Calculated properties

[the study of a defect (r2SCAN, against HSE06's band edges)] PtS in P42/m, interstitial Cu: defect's formation energy in mid-gap, under the growth that favours it = 1.13 eV, interstitial's formation energy in mid-gap, from its element = 1.07 eV
[the study of a defect (r2SCAN, against HSE06's band edges)] rock-salt AlN, Mg_Al: defect's formation energy in mid-gap, under the growth that favours it = -1.10 eV
[the study of a defect (r2SCAN, against HSE06's band edges, with one trapped carrier's self-interaction removed)] cubic SnS2 in No. 227, Sc_Sn: defect's formation energy in mid-gap, under the growth that favours it = 1.03 eV
[the study of a defect (r2SCAN+rVV10, against HSE06's band edges)] orthorhombic ordered Hg0.25Zn0.75Te in No. 31, P_Te: defect's formation energy in mid-gap, under the growth that favours it = 0.34 eV, defect's formation energy in mid-gap on its cheapest site, under the growth that favours it = 0.34 eV
[the study of a defect (r2SCAN, against HSE06's band edges)] monoclinic Ba5Ge2N6 in No. 15, vanadium at the germanium position: defect's formation energy in mid-gap, under the growth that favours it = -0.18 eV, defect's formation energy in mid-gap on its cheapest site, under the growth that favours it = -0.18 eV
[the study of a defect (r2SCAN, against HSE06's band edges)] diamond-cubic Ge, H_i: defect's formation energy in mid-gap, under the growth that favours it = 2.27 eV
[the study of a defect (r2SCAN, against HSE06's band edges)] LN-type SnZnO3, Mg_i: defect's formation energy in mid-gap, under the growth that favours it = -0.76 eV, interstitial's formation energy in mid-gap, from its element = -3.99 eV
[the study of a defect (r2SCAN, against HSE06's band edges)] orthorhombic Zr3N4, F_i: defect's formation energy in mid-gap, under the growth that favours it = 2.76 eV, interstitial's formation energy in mid-gap, from its element = -1.81 eV
[the study of a defect (r2SCAN, against HSE06's band edges)] kyanite (Al2SiO5), C_i: defect's formation energy in mid-gap, under the growth that favours it = 7.22 eV, interstitial's formation energy in mid-gap, from its element = 7.22 eV
[the study of a defect (r2SCAN, against HSE06's band edges, with one trapped carrier's self-interaction removed)] monoclinic ThTl2Te3 in No. 12, I_Te: defect's formation energy in mid-gap, under the growth that favours it = 0.28 eV
[the study of a defect (r2SCAN, against HSE06's band edges)] baddeleyite (ZrO2), O_i: defect's formation energy in mid-gap, under the growth that favours it = 2.08 eV, interstitial's formation energy in mid-gap, from its element = 0.98 eV
[the study of a defect (r2SCAN, against HSE06's band edges)] tetragonal rutile SnO2, Cr_Sn: defect's formation energy in mid-gap, under the growth that favours it = 0.76 eV